DFT results

With DFT (r2SCAN), we obtain for BaGeO9Si2Ti (Ama2, No. 40) a density of 3.93 g/cm³, an energy above competing phases of 8 meV/atom and a cohesive energy of 6.18 eV/atom. With DFT (r2SCAN), we obtain for AgBaH6Rh (F-43m, No. 216) a density of 5.42 g/cm³, an energy above competing phases of 103 meV/atom and a cohesive energy of 3.02 eV/atom.